Computed values

Formula & System & Functional & Remark & ¹⁷O quadrupolar coupling constant C_Q [MHz] \\
\hline
amorphous In-Zn oxide (In:Zn = 1:2) & O atom (bonded to 2 In and 2 Zn; to 1 In and 3 Zn without the defect; 3.59 Å from the defect) at interstitial H (charge -1; as a hydroxyl; nearest metals Zn at 2.5 Å, Zn at 2.6 Å, Zn at 2.7 Å, Zn at 2.8 Å and Zn at 2.9 Å) & LAK on r²SCAN geometries & such values missed their lab check; a learned potential made the glass; it may ionize in a larger cell; metals trap two of the electrons, and in HSE06 such forms are almost never as stable as charge +1; includes a lasting rearrangement of the glass & 1.33 \\
amorphous Ga-Zn oxide (Ga:Zn = 1:5) & O atom (bonded to 1 Ga and 2 Zn; to 1 Ga and 3 Zn without the defect; 3.54 Å from the defect) at an O vacancy (charge +2; the missing O was bonded to 4 Zn; nearest metals Zn at 1.6 Å, Zn at 1.9 Å, Zn at 2.2 Å, Zn at 2.5 Å and Zn at 3.1 Å) & HSE06 on r²SCAN geometries & such values missed their lab check; a learned potential made the glass; includes a lasting rearrangement of the glass & 4.19 \\
amorphous In-Ga-Zn oxide (In:Ga:Zn = 2:1:2) & O atom (bonded to 1 In, 1 Ga and 1 Zn; to 1 In, 1 Ga and 2 Zn without the defect; 2.70 Å from the defect) at an O vacancy (charge 0; the missing O was bonded to 1 In, 1 Ga and 1 Zn; nearest metals Ga at 1.7 Å, Zn at 1.8 Å, Zn at 2.6 Å, In at 2.9 Å and Ga at 3.7 Å) & LAK on r²SCAN geometries & such values missed their lab check; a learned potential made the glass; the sign means little, as η is near 1 & -4.43 \\
amorphous 3:2:1 indium-gallium-zinc oxide & O atom (bonded to 1 In and 2 Ga; to 1 In, 2 Ga and 1 Zn without the defect; 3.58 Å from the defect) at an O vacancy (charge +2; the missing O was bonded to 1 In and 2 Ga; nearest metals In at 2.2 Å, Ga at 2.4 Å, Ga at 3.2 Å, In at 3.7 Å and Ga at 3.8 Å) & HSE06 on r²SCAN geometries & such values missed their lab check; a learned potential made the glass & 5.60 \\